Relaxed structures from a DFT study of an O vacancy near the interface of SiO2 on GaN(1-100)

They can include metastable forms and reference structures, such as a clean host or a free molecule. Learned potentials proposed many of the starting structures, and made any amorphous part.

A periodic cell (Ga80H4N80O69Si35, charge +1, net moment 1 μB), relaxed in HSE06:
268
Lattice="12.7344 0 0 0 10.3688 0 -0.7418 0.9081 25.2844" pbc="T T T"
N 10.89 4.696 0.446
Ga 10.901 2.72 0.613
N 4.566 4.823 0.621
Ga 1.39 8.032 0.604
N 1.458 10.022 0.613
Ga 1.401 2.781 0.7
N 7.709 4.599 0.716
N 1.39 4.733 0.683
Ga 10.927 7.929 0.672
Ga 7.735 8.005 0.707
N 10.847 9.882 0.659
Ga 4.588 2.865 0.806
Ga 4.547 8.042 0.806
N 4.616 9.997 0.838
N 7.692 9.974 0.918
Ga 7.727 2.684 0.951
Ga 12.517 0.226 1.506
Ga 12.482 5.413 1.486
N 12.508 2.175 1.588
Ga 9.332 5.352 1.562
Ga 2.967 5.465 1.596
N 9.338 7.3 1.642
N 12.55 7.366 1.597
Ga 9.341 0.2 1.732
Ga 2.984 0.267 1.7
N 9.398 2.144 1.738
N 2.98 2.218 1.696
Ga 6.16 5.411 1.653
N 2.916 7.406 1.677
N 6.154 7.354 1.692
Ga 6.141 0.253 1.844
N 6.107 2.192 1.841
Ga 12.512 2.807 3.425
N 2.975 4.794 3.441
N 9.348 4.759 3.434
N 12.507 4.771 3.364
Ga 12.535 7.992 3.43
N 12.529 9.957 3.387
Ga 2.97 2.838 3.51
Ga 9.37 2.806 3.53
N 6.152 4.786 3.5
Ga 2.944 8.008 3.503
Ga 6.158 7.982 3.526
Ga 9.35 7.956 3.474
N 9.351 9.914 3.536
N 2.969 9.966 3.51
Ga 6.149 2.836 3.612
N 6.149 9.932 3.62
Ga 1.357 5.411 4.342
Ga 1.356 0.233 4.375
Ga 10.963 0.206 4.385
N 1.359 2.189 4.389
N 10.962 2.163 4.421
Ga 4.55 5.425 4.405
Ga 7.767 5.404 4.395
Ga 10.947 5.402 4.352
N 7.762 7.348 4.429
N 1.359 7.363 4.418
N 4.541 7.37 4.433
N 10.959 7.352 4.396
Ga 4.544 0.229 4.466
Ga 7.77 0.21 4.459
N 4.54 2.185 4.471
N 7.774 2.17 4.459
Ga 1.37 2.817 6.221
Ga 10.945 2.81 6.241
N 1.372 4.773 6.2
N 7.766 4.765 6.242
N 10.942 4.766 6.211
Ga 1.379 8 6.246
Ga 10.96 7.989 6.232
N 10.954 9.943 6.234
N 1.376 9.956 6.222
Ga 4.561 2.822 6.281
Ga 7.771 2.811 6.276
N 4.568 4.777 6.251
Ga 4.554 7.999 6.268
Ga 7.762 7.99 6.258
N 4.558 9.949 6.29
N 7.764 9.941 6.288
Ga -0.209 5.405 7.143
Ga 2.959 5.413 7.137
N -0.209 2.172 7.162
N 2.957 2.177 7.156
N 6.171 2.175 7.182
N 9.361 2.171 7.195
Ga 6.174 5.406 7.158
Ga 9.361 5.398 7.154
N -0.192 7.358 7.202
N 2.959 7.366 7.206
N 6.156 7.357 7.177
N 9.37 7.351 7.161
Ga -0.2 10.586 7.152
Ga 2.957 10.591 7.163
Ga 6.162 10.587 7.175
Ga 9.367 10.584 7.161
Ga -0.213 2.814 8.979
Ga 2.973 2.818 8.97
Ga 6.18 2.816 9.004
Ga 9.349 2.809 9.026
N -0.209 4.771 8.995
N 2.966 4.776 8.978
N 6.187 4.771 9.009
N 9.361 4.76 9.008
Ga -0.168 7.997 9.037
Ga 2.97 8.007 9.048
Ga 6.156 7.994 9.005
Ga 9.375 7.991 8.979
N -0.196 9.945 8.993
N 6.168 9.945 9.011
N 9.361 9.946 9.003
N 2.972 9.952 9
N 1.378 2.161 9.867
N 4.577 2.167 9.879
N 10.943 2.176 9.948
Ga 1.382 5.433 9.901
Ga 4.57 5.419 9.874
Ga 7.783 5.377 9.947
Ga 10.942 5.381 9.941
N 7.778 7.334 9.878
N 10.966 7.337 9.937
Ga 1.39 10.567 9.921
Ga 4.566 10.577 9.913
Ga 7.76 10.599 9.903
Ga 10.954 10.59 9.898
N 7.755 2.185 9.98
N 4.563 7.371 9.978
N 1.407 7.38 10.074
Ga 1.391 2.858 11.636
Ga 7.769 8.014 11.649
Ga 4.568 2.829 11.671
N 1.374 4.823 11.719
N 4.576 4.786 11.681
Ga 10.967 7.995 11.722
N 4.552 9.943 11.742
N 10.967 9.932 11.723
N 7.759 9.953 11.728
Ga 7.73 2.792 11.839
Ga 10.951 2.807 11.779
N 7.812 4.741 11.833
N 10.923 4.757 11.806
Ga 4.592 8.008 11.825
N 1.397 9.916 11.752
Ga 1.447 8 11.973
N 2.96 2.218 12.521
N -0.151 2.133 12.621
N 6.26 7.311 12.621
N 9.358 7.368 12.622
Ga 9.367 10.525 12.645
N 6.103 2.121 12.748
N 9.359 2.096 12.684
Ga -0.2 5.329 12.742
Ga 3 5.391 12.653
Ga 6.155 5.351 12.657
Ga -0.179 10.549 12.656
Ga 6.143 10.53 12.686
Ga 2.973 10.609 12.711
Ga 9.378 5.399 12.802
N -0.254 7.3 12.899
N 3.105 7.368 13.059
H 9.4 2.365 13.667
Si 2.902 2.849 14.165
O 2.9 4.435 14.16
O 5.976 4.396 14.188
Si 9.257 8.029 14.228
O 6.163 9.519 14.209
H 2.845 10.277 14.188
Si 0.053 2.746 14.253
Si 5.751 2.827 14.348
O -0.167 4.327 14.253
Si 6.371 7.941 14.264
O -0.251 9.624 14.265
O 9.396 9.619 14.251
Si 12.083 8.108 14.404
O 9.655 5.434 14.654
O 1.519 2.284 14.783
O 4.271 2.327 14.822
Si 3.606 7.519 14.83
O 5.176 7.077 14.938
O 7.844 7.559 14.881
O 11.663 1.94 15.082
O 6.648 2.18 15.486
O 3.686 8.947 15.625
O 2.672 6.549 15.717
O 12.246 7.393 15.809
Si 9.461 4.848 16.165
O 8.008 4.186 16.293
Si 11.409 2.372 16.619
O 10.488 3.672 16.555
Si 7.352 2.809 16.789
O 8.328 1.587 17.105
Si 3.832 9.17 17.241
O 0.086 2.773 17.273
O 9.617 5.952 17.327
Si 2.6 6.454 17.353
Si -0.12 7.661 17.402
O 10.804 1.132 17.451
O 0.373 9.187 17.479
O 2.742 10.313 17.598
O 1.041 6.602 17.758
O 3.469 7.714 17.872
O 3.204 5.117 18
O 5.222 9.586 17.97
O 6.49 3.176 18.086
Si 9.371 1.125 18.208
O 11.361 7.471 18.368
Si 1.399 9.988 18.442
Si 10.037 6.616 18.741
O 9.005 10.046 18.743
Si 0.435 2.503 18.83
O 0.75 0.943 19.043
O 4.229 2.989 19.223
O 1.675 3.389 19.223
O 8.812 7.543 19.214
Si 3.083 4.103 19.266
O 9.392 2.244 19.374
Si 5.787 2.686 19.453
Si 5.567 9.939 19.543
O 1.802 8.988 19.621
O 6.005 1.114 19.653
O 11.929 2.963 19.731
Si 8.49 8.986 19.845
O 10.407 5.654 19.997
O 6.881 9.112 20.043
Si 10.602 2.411 20.444
O 4.234 9.723 20.458
O 3.148 4.822 20.694
O 6.379 3.435 20.762
Si 2.891 8.852 20.8
O 3.419 7.355 20.913
O 10.927 0.934 20.962
O 8.173 5.315 21.212
O 5.516 5.858 21.221
O 9.38 9.189 21.194
Si 9.768 5.085 21.384
O 10.121 3.51 21.509
Si 3.918 5.967 21.494
Si 6.69 4.797 21.573
O 12.023 8.994 21.783
Si 10.697 9.941 21.796
O 2.015 9.193 22.096
O 10.362 5.756 22.758
Si 0.554 9.302 22.788
O 3.5 5.823 23.063
O 0.294 10.883 23.13
O 6.671 4.677 23.191
O 10.51 10.438 23.311
O 8.202 11.036 23.845
O 2.619 0.873 23.86
O 5.42 11.058 23.903
O 8.27 6.584 23.968
Si 9.874 6.459 24.142
O 0.552 8.436 24.145
O 5.629 6.821 24.155
Si 9.732 1.033 24.304
Si 1.09 1.281 24.275
Si 6.892 5.849 24.274
O 10.075 2.595 24.386
O 0.789 2.843 24.384
Si 4.035 6.617 24.358
O 10.43 7.92 24.395
Si 4.021 1.286 24.512
O 3.467 8.09 24.524
H 7.052 8.72 24.478
Si 6.85 1.158 24.56
O 4.063 2.878 24.553
O 6.939 2.73 24.675
H 0.677 5.973 25.001

A periodic cell (Ga80H4N80O69Si35, charge +1, net moment 1 μB), relaxed in HSE06:
268
Lattice="12.7344 0 0 0 10.3688 0 -0.7418 0.9081 25.2844" pbc="T T T"
N 10.889 4.704 0.464
Ga 10.897 2.724 0.628
N 4.561 4.82 0.609
Ga 1.388 8.029 0.598
N 1.455 10.021 0.616
Ga 1.398 2.778 0.712
N 7.708 4.593 0.722
N 1.385 4.729 0.69
Ga 10.922 7.937 0.697
Ga 7.733 8.002 0.715
N 10.845 9.887 0.671
Ga 4.585 2.861 0.808
Ga 4.545 8.039 0.813
N 4.616 9.993 0.845
N 7.69 9.972 0.925
Ga 7.724 2.678 0.957
Ga 12.516 0.222 1.515
Ga 12.48 5.411 1.499
N 12.505 2.171 1.596
Ga 9.327 5.348 1.576
Ga 2.965 5.458 1.594
N 12.552 7.363 1.603
Ga 9.337 0.197 1.744
Ga 2.982 0.26 1.706
N 9.393 2.141 1.747
N 2.979 2.211 1.7
Ga 6.155 5.403 1.652
N 6.151 7.346 1.696
N 9.333 7.296 1.654
N 2.912 7.399 1.675
N 6.103 2.186 1.845
Ga 6.139 0.247 1.852
Ga 12.507 2.795 3.434
N 9.342 4.746 3.443
N 2.971 4.781 3.44
N 12.502 4.758 3.372
Ga 12.533 7.981 3.437
N 12.524 9.945 3.394
Ga 2.967 2.824 3.516
Ga 9.364 2.793 3.541
N 6.147 4.773 3.499
Ga 9.344 7.944 3.486
Ga 2.938 7.994 3.504
Ga 6.154 7.968 3.531
N 9.346 9.902 3.545
N 2.965 9.952 3.515
Ga 6.144 2.823 3.618
N 6.146 9.918 3.625
Ga 1.354 5.394 4.345
Ga 1.352 0.216 4.381
Ga 10.958 0.189 4.394
N 10.956 2.146 4.428
N 1.356 2.172 4.393
Ga 4.545 5.408 4.406
Ga 7.76 5.387 4.4
Ga 10.942 5.386 4.36
N 1.356 7.345 4.42
N 7.756 7.331 4.434
N 10.955 7.336 4.4
N 4.536 7.353 4.432
Ga 4.54 0.212 4.472
Ga 7.764 0.193 4.469
N 4.536 2.167 4.474
N 7.768 2.152 4.466
Ga 1.364 2.791 6.227
Ga 10.938 2.783 6.25
N 1.366 4.747 6.2
N 7.759 4.738 6.245
N 10.935 4.739 6.215
N 4.561 4.752 6.249
Ga 1.372 7.976 6.248
Ga 10.953 7.963 6.238
N 1.368 9.931 6.226
N 10.946 9.917 6.24
Ga 4.556 2.797 6.286
Ga 7.764 2.784 6.285
Ga 4.547 7.974 6.269
Ga 7.755 7.964 6.264
N 4.554 9.925 6.294
N 7.758 9.915 6.295
Ga 2.952 5.386 7.136
Ga 12.52 5.376 7.144
N 2.951 2.149 7.158
N 6.165 2.145 7.189
N 9.354 2.139 7.204
N 12.518 2.142 7.168
Ga 6.164 5.377 7.157
Ga 9.353 5.367 7.157
N -0.198 7.328 7.201
N 2.952 7.337 7.201
N 6.147 7.328 7.176
N 9.362 7.319 7.164
Ga -0.209 10.556 7.161
Ga 2.951 10.564 7.165
Ga 6.158 10.557 7.187
Ga 9.36 10.551 7.173
Ga -0.222 2.773 8.987
Ga 2.966 2.784 8.973
Ga 6.174 2.775 9.014
Ga 9.341 2.764 9.038
N -0.213 4.729 8.993
N 2.958 4.741 8.973
N 6.174 4.73 9.006
N 9.351 4.717 9.012
Ga 9.365 7.948 8.986
Ga -0.177 7.96 9.039
Ga 2.958 7.974 9.043
Ga 6.145 7.96 9.005
N -0.21 9.908 8.999
N 2.965 9.919 8.998
N 6.167 9.91 9.024
N 9.352 9.902 9.013
N 1.372 2.124 9.868
N 4.569 2.13 9.883
Ga 7.764 5.334 9.933
Ga 10.941 5.335 9.928
Ga 1.378 5.399 9.898
Ga 4.557 5.384 9.87
N 7.761 7.289 9.874
N 10.959 7.289 9.933
Ga 1.382 10.53 9.919
Ga 4.558 10.541 9.915
Ga 7.762 10.55 9.931
Ga 10.94 10.539 9.92
N 7.75 2.136 9.994
N 10.934 2.127 9.959
N 4.549 7.334 9.968
N 1.399 7.343 10.065
Ga 1.384 2.818 11.637
Ga 4.561 2.791 11.675
N 4.562 4.747 11.674
N 1.37 4.781 11.714
Ga 10.962 7.943 11.726
Ga 7.751 7.968 11.652
N 1.393 9.88 11.74
N 4.541 9.908 11.741
N 10.954 9.877 11.744
Ga 10.936 2.717 11.799
N 7.789 4.662 11.83
N 10.928 4.676 11.804
Ga 4.571 7.972 11.812
N 7.759 9.901 11.762
Ga 7.732 2.705 11.861
Ga 1.427 7.964 11.971
N 2.954 2.186 12.527
N -0.153 2.08 12.63
Ga 6.134 5.317 12.648
N 6.231 7.271 12.605
N 9.33 7.273 12.558
N 9.353 1.986 12.732
Ga -0.194 5.305 12.732
Ga 2.991 5.359 12.654
Ga 9.37 5.368 12.651
Ga -0.178 10.492 12.664
Ga 6.129 10.481 12.694
Ga 2.959 10.574 12.705
N 6.093 2.074 12.762
Ga 9.367 10.373 12.757
N -0.254 7.263 12.883
N 3.083 7.341 13.038
H 9.395 2.292 13.704
Si 0.056 2.716 14.247
Si 2.9 2.818 14.17
O -0.175 4.297 14.235
O 2.901 4.405 14.165
O 5.942 4.37 14.177
O 6.147 9.476 14.216
H 2.814 10.255 14.182
Si 5.737 2.801 14.35
Si 9.282 7.672 14.267
Si 6.337 7.892 14.255
O 9.478 9.304 14.287
O -0.222 9.579 14.261
Si 12.009 8.083 14.396
O 9.682 5.872 14.717
O 1.516 2.259 14.791
O 4.266 2.287 14.831
Si 3.568 7.517 14.806
O 5.123 7.041 14.915
O 7.768 7.452 14.867
O 11.663 1.959 15.117
O 6.657 2.227 15.512
O 3.684 8.95 15.592
O 2.605 6.58 15.696
O 12.245 7.396 15.821
O 8.057 4.292 16.132
Si 9.476 5.034 16.178
O 10.543 3.86 16.4
Si 11.424 2.53 16.609
Si 7.393 2.947 16.745
O 8.402 1.768 17.102
Si 3.829 9.195 17.203
O 0.09 2.96 17.27
Si 2.57 6.493 17.331
O 9.556 6.014 17.43
Si -0.122 7.703 17.395
O 10.835 1.327 17.503
O 0.381 9.225 17.463
O 2.75 10.355 17.545
O 1.026 6.642 17.788
O 3.451 7.747 17.844
O 3.186 5.149 17.945
O 5.217 9.61 17.938
O 6.567 3.358 18.055
Si 9.392 1.253 18.231
O 11.358 7.543 18.372
Si 1.409 10.049 18.399
O 9.013 10.155 18.71
Si 0.45 2.588 18.806
Si 10.044 6.715 18.807
O 0.739 1.015 18.948
O 4.283 3.094 19.174
O 1.721 3.407 19.245
Si 3.104 4.17 19.235
O 8.825 7.651 19.259
O 9.398 2.321 19.442
Si 5.839 2.792 19.39
O 6.037 1.208 19.509
Si 5.571 10.035 19.49
O 1.83 9.086 19.607
O 11.955 3.042 19.727
Si 8.497 9.113 19.837
O 10.435 5.75 20.046
O 6.888 9.232 20.024
O 4.247 9.85 20.43
Si 10.649 2.481 20.47
O 3.17 4.933 20.639
O 6.42 3.483 20.735
Si 2.925 8.941 20.78
O 3.507 7.461 20.895
O 11 1.009 20.982
O 8.206 5.354 21.234
O 5.553 5.902 21.217
O 9.386 9.324 21.182
Si 9.801 5.142 21.418
O 10.183 3.577 21.543
Si 3.954 6.049 21.466
Si 6.717 4.833 21.572
O 12.03 9.031 21.772
Si 10.728 10.012 21.797
O 2.03 9.224 22.081
O 10.392 5.802 22.792
Si 0.569 9.323 22.777
O 3.511 5.873 23.026
O 0.304 10.9 23.126
O 6.681 4.685 23.187
O 10.53 10.475 23.319
O 2.621 0.872 23.871
O 8.206 11.033 23.856
O 5.422 11.053 23.91
O 8.274 6.588 23.984
O 0.563 8.45 24.131
Si 9.877 6.481 24.172
O 5.635 6.822 24.163
Si 9.731 1.043 24.318
Si 1.092 1.287 24.283
Si 6.897 5.848 24.282
Si 4.038 6.627 24.349
O 10.063 2.607 24.4
O 0.792 2.848 24.392
O 10.424 7.945 24.416
Si 4.024 1.282 24.52
O 3.474 8.1 24.525
H 7.053 8.721 24.486
Si 6.851 1.155 24.567
O 4.067 2.875 24.556
O 6.938 2.728 24.678
H 0.668 5.963 25.005

A periodic cell (Ga80H4N80O69Si35), relaxed in HSE06:
268
Lattice="12.7344 0 0 0 10.3688 0 -0.7418 0.9081 25.2844" pbc="T T T"
N 10.89 4.697 0.434
Ga 10.902 2.722 0.607
N 4.568 4.831 0.627
Ga 1.39 8.038 0.608
N 1.459 10.028 0.61
Ga 1.401 2.787 0.696
N 7.708 4.605 0.711
N 1.392 4.74 0.679
Ga 10.928 7.93 0.664
Ga 7.734 8.012 0.705
N 10.847 9.884 0.655
Ga 4.589 2.873 0.807
Ga 4.546 8.05 0.808
N 4.616 10.005 0.834
Ga 7.727 2.691 0.95
N 7.691 9.981 0.914
Ga 12.517 0.231 1.505
Ga 12.481 5.418 1.482
N 12.508 2.181 1.582
Ga 9.333 5.357 1.556
Ga 2.966 5.472 1.599
N 9.339 7.305 1.635
N 12.548 7.37 1.593
Ga 9.342 0.206 1.729
Ga 2.983 0.275 1.698
N 9.399 2.15 1.732
N 2.979 2.226 1.691
Ga 6.162 5.419 1.656
N 2.916 7.414 1.676
N 6.154 7.362 1.69
Ga 6.141 0.261 1.843
N 6.107 2.2 1.838
Ga 12.511 2.815 3.422
N 2.973 4.802 3.438
N 9.347 4.767 3.426
N 12.506 4.778 3.357
Ga 12.534 7.999 3.429
N 12.529 9.964 3.381
Ga 2.968 2.846 3.51
Ga 9.37 2.814 3.527
N 6.15 4.794 3.497
Ga 2.942 8.016 3.505
Ga 6.155 7.991 3.528
Ga 9.35 7.963 3.472
N 9.35 9.921 3.53
N 2.967 9.974 3.504
Ga 6.146 2.845 3.612
N 6.146 9.941 3.614
Ga 1.355 5.42 4.345
Ga 1.355 0.241 4.376
Ga 10.963 0.214 4.384
N 1.358 2.197 4.384
N 10.961 2.172 4.414
Ga 4.547 5.434 4.408
Ga 7.766 5.413 4.394
Ga 10.946 5.411 4.351
N 1.358 7.371 4.415
N 4.538 7.38 4.43
N 7.76 7.357 4.421
N 10.958 7.36 4.389
Ga 4.539 0.238 4.466
Ga 7.768 0.219 4.456
N 4.537 2.194 4.465
N 7.773 2.179 4.45
Ga 1.368 2.825 6.223
Ga 10.944 2.819 6.239
N 1.371 4.781 6.195
N 4.562 4.787 6.245
N 7.763 4.775 6.234
N 10.941 4.776 6.202
Ga 10.959 7.997 6.232
N 1.375 9.964 6.216
N 10.955 9.952 6.224
Ga 4.555 2.832 6.281
Ga 7.768 2.821 6.274
Ga 1.378 8.008 6.251
Ga 4.548 8.008 6.273
Ga 7.758 8 6.257
N 4.548 9.959 6.282
N 7.759 9.952 6.277
Ga -0.21 5.415 7.146
Ga 2.955 5.423 7.145
N 9.366 7.361 7.147
N -0.211 2.181 7.155
N 2.953 2.185 7.154
N 6.165 2.186 7.169
N 9.359 2.181 7.181
Ga 6.169 5.417 7.157
Ga 9.359 5.409 7.152
N -0.192 7.367 7.195
N 2.955 7.376 7.21
N 6.151 7.367 7.169
Ga -0.2 10.594 7.156
Ga 2.951 10.598 7.173
Ga 6.153 10.596 7.168
Ga 9.365 10.594 7.154
Ga -0.214 2.822 8.98
Ga 2.966 2.825 8.977
Ga 6.172 2.828 8.998
Ga 9.347 2.821 9.02
N -0.208 4.779 8.988
N 2.961 4.784 8.977
N 6.178 4.782 8.998
N 9.357 4.77 8.994
Ga -0.167 8.003 9.044
Ga 6.15 8.004 9.008
Ga 9.372 8.002 8.974
N -0.194 9.952 8.985
N 2.962 9.96 9.004
N 6.152 9.955 8.99
N 9.357 9.958 8.982
Ga 2.962 8.013 9.071
N 1.374 2.165 9.868
N 4.573 2.174 9.873
N 10.941 2.187 9.932
Ga 1.377 5.445 9.914
Ga 4.566 5.429 9.88
Ga 7.778 5.394 9.94
Ga 10.939 5.393 9.94
N 7.772 7.346 9.858
N 10.961 7.346 9.91
Ga 1.381 10.566 9.946
Ga 4.56 10.582 9.919
Ga 7.748 10.61 9.877
Ga 10.952 10.598 9.893
N 7.748 2.198 9.955
N 4.562 7.38 9.985
N 1.402 7.39 10.088
Ga 1.38 2.86 11.644
Ga 7.793 8.021 11.647
Ga 4.564 2.835 11.672
N 1.371 4.826 11.723
N 4.574 4.792 11.682
Ga 10.97 7.99 11.715
N 4.548 9.949 11.742
N 10.956 9.939 11.695
N 7.737 9.966 11.676
Ga 7.725 2.815 11.819
Ga 10.95 2.825 11.771
N 7.803 4.758 11.807
N 10.918 4.769 11.79
N 1.383 9.918 11.774
Ga 4.602 8.013 11.85
Ga 1.4 8 12.041
N 2.957 2.216 12.518
N -0.161 2.128 12.617
N 9.35 2.124 12.64
N 6.281 7.322 12.62
N 9.355 7.397 12.599
Ga 9.343 10.555 12.591
N 6.104 2.129 12.734
Ga -0.214 5.36 12.745
Ga 2.997 5.401 12.661
Ga 6.161 5.37 12.652
Ga -0.213 10.525 12.697
Ga 6.155 10.531 12.678
Ga 2.966 10.604 12.718
Ga 9.368 5.434 12.794
N -0.285 7.309 12.9
N 3.135 7.365 13.091
H 9.387 2.381 13.626
Si 0.046 2.752 14.242
Si 2.9 2.847 14.16
O -0.164 4.331 14.243
O 2.898 4.431 14.158
O 5.983 4.404 14.179
Si 9.409 8.137 14.231
O 6.18 9.524 14.199
O 9.258 9.741 14.19
H 2.872 10.279 14.201
Si 5.757 2.835 14.333
Si 6.469 7.954 14.268
O -0.333 9.59 14.267
Si 11.84 8.093 14.449
O 9.601 5.197 14.611
O 1.514 2.285 14.778
O 4.277 2.334 14.816
Si 3.683 7.502 14.854
O 7.955 7.591 14.852
O 5.264 7.1 14.958
O 11.654 1.946 15.072
O 6.665 2.188 15.466
O 3.722 8.934 15.653
O 2.801 6.504 15.765
O -0.381 7.369 15.796
Si 9.43 4.788 16.16
O 7.962 4.191 16.424
Si 11.389 2.338 16.611
O 10.434 3.608 16.61
Si 7.317 2.78 16.811
O 8.286 1.552 17.13
O 0.065 2.743 17.271
O 9.658 5.941 17.274
Si 3.866 9.165 17.262
O 10.79 1.087 17.436
Si 2.675 6.443 17.391
Si -0.064 7.629 17.368
O 0.392 9.172 17.498
O 2.769 10.302 17.622
O 1.115 6.597 17.777
O 3.525 7.715 17.919
O 5.251 9.6 17.996
O 6.397 3.082 18.087
O 3.28 5.117 18.076
Si 9.363 1.102 18.2
O 11.421 7.417 18.354
Si 1.413 9.978 18.445
Si 10.077 6.588 18.692
Si 0.43 2.494 18.822
O 9.012 10.03 18.76
O 0.778 0.943 19.047
O 1.647 3.421 19.197
O 8.857 7.52 19.184
O 4.183 2.91 19.292
Si 3.081 4.072 19.302
O 9.393 2.225 19.365
Si 5.752 2.632 19.487
O 1.807 8.992 19.642
Si 5.59 9.899 19.577
O 11.931 2.94 19.742
O 6.007 1.074 19.753
Si 8.515 8.946 19.838
O 10.403 5.622 19.967
O 6.905 9.06 20.053
Si 10.595 2.396 20.439
O 4.263 9.644 20.493
O 6.364 3.433 20.76
O 3.143 4.751 20.754
Si 2.891 8.816 20.81
O 3.354 7.296 20.915
O 10.915 0.921 20.971
O 8.162 5.314 21.197
O 5.496 5.853 21.229
O 9.398 9.148 21.197
Si 9.76 5.076 21.357
O 10.104 3.5 21.5
Si 3.896 5.933 21.512
Si 6.68 4.795 21.564
O 12.033 8.987 21.788
Si 10.699 9.923 21.797
O 2.029 9.177 22.114
O 10.349 5.753 22.737
Si 0.563 9.297 22.791
O 3.492 5.812 23.087
O 0.299 10.879 23.13
O 6.673 4.681 23.186
O 10.509 10.424 23.313
O 8.203 11.041 23.84
O 2.621 0.883 23.856
O 5.421 11.068 23.9
O 8.268 6.591 23.961
Si 9.872 6.457 24.126
O 5.628 6.824 24.151
O 0.553 8.435 24.152
Si 9.735 1.031 24.299
Si 1.09 1.284 24.273
Si 6.891 5.853 24.268
O 10.081 2.592 24.38
O 0.786 2.846 24.379
Si 4.035 6.621 24.366
O 10.432 7.916 24.387
Si 4.023 1.294 24.51
O 3.47 8.097 24.525
H 7.046 8.728 24.475
Si 6.852 1.165 24.557
O 4.065 2.887 24.552
O 6.943 2.736 24.672
H 0.68 5.982 24.998
